Simulation summary

An O atom (bonded to 1 In and 2 Ga at 1.83 to 2.16 Å) (the lower in coupling of 2 such) in amorphous InGaZnO4 (cooled at 3 K/ps) (defect-free, quenched sample 1) was studied in r2SCAN with semicore states (remark: such values missed their lab check; a learned potential made the glass), where its ¹⁷O quadrupolar coupling constant C_Q equals 4.13 MHz.
An O atom (bonded to 2 Ga and 2 Zn; 3.71 Å from the defect) at interstitial H (charge -1; as H on metal; nearest metals Zn at 1.7 Å, Zn at 1.8 Å, In at 2.1 Å, In at 3.1 Å and In at 3.3 Å) in non-crystalline In–Ga–Zn oxide with [In]:[Ga]:[Zn] = 2:1:1 was studied in HSE06 on r2SCAN geometries (remark: such values missed their lab check; a learned potential made the glass; usually not the lowest form at this charge; the sign means little, as η is near 1), where its ¹⁷O quadrupolar coupling constant C_Q equals -2.79 MHz.
An O atom (of a hydroxyl; neighbours In at 2.12 Å (which has 5 O), In at 2.17 Å (5 O); H at 0.981 Å; 0.98 Å from the defect) at interstitial H (charge -1; as a hydroxyl; nearest metals In at 2.5 Å, In at 2.6 Å, In at 2.8 Å, Zn at 2.8 Å and Ga at 3.0 Å) in non-crystalline In–Ga–Zn oxide with [In]:[Ga]:[Zn] = 1:1:2 was studied in LAK on r2SCAN geometries (remark: such values missed their lab check; a learned potential made the glass; metals trap two of the electrons, and in HSE06 such forms are almost never as stable as charge +1; includes a lasting rearrangement of the glass), where its ¹⁷O quadrupolar coupling constant C_Q equals 6.02 MHz and its electric-field-gradient (EFG) asymmetry η equals 0.81.
Within LAK on r2SCAN geometries, an O atom (bonded to 1 In, 1 Ga and 1 Zn at 1.85 to 2.11 Å) in non-crystalline In–Ga–Zn oxide with [In]:[Ga]:[Zn] = 1:3:2 (defect-free, quenched sample 2) (remark: such values missed their lab check; a learned potential made the glass) is found to have a ¹⁷O quadrupolar coupling constant C_Q of 4.67 MHz.
Within HSE06 on r2SCAN geometries, an O atom (bonded to 3 In and 1 Ga; 2.77 Å from the defect) at an O vacancy (charge 0; the missing O was bonded to 4 In; nearest metals In at 1.7 Å, In at 2.3 Å, In at 2.6 Å, In at 2.7 Å and Ga at 3.4 Å) in non-crystalline In–Ga–Zn oxide with [In]:[Ga]:[Zn] = 10:1:1 (remark: such values missed their lab check; a learned potential made the glass; it may ionize in a larger cell) is found to have a ¹⁷O quadrupolar coupling constant C_Q of 2.49 MHz.
An O atom (bonded to 1 In, 1 Ga and 1 Zn at 1.84 to 2.01 Å) in non-crystalline In–Ga–Zn oxide with [In]:[Ga]:[Zn] = 1:4:1 (defect-free, quenched sample 1) was studied in r2SCAN (remark: such values missed their lab check; a learned potential made the glass), where its ¹⁷O quadrupolar coupling constant C_Q equals 5.40 MHz and its electric-field-gradient (EFG) asymmetry η equals 0.27.
Within r2SCAN, an O atom (bonded to 3 Ga at 1.88 to 1.91 Å) in amorphous form of Ga2O3 (defect-free, quenched sample 4) (remark: such values missed their lab check; a learned potential made the glass) is found to have a ¹⁷O quadrupolar coupling constant C_Q of 6.02 MHz and an electric-field-gradient (EFG) asymmetry η of 0.38.
Within HSE06 on r2SCAN geometries, an O atom (bonded to 3 In at 2.05 to 2.15 Å) in amorphous form of In2O3 (defect-free, quenched sample 2) (remark: such values missed their lab check; a learned potential made the glass) is found to have a ¹⁷O quadrupolar coupling constant C_Q of -3.96 MHz.